Calculated properties

Within Stillinger-Weber (force field), Zn2SeTe (No. 156) (6 GPa) is found to have a lowest optical phonon at the zone centre (negative if imaginary) of 77.14 cm⁻¹.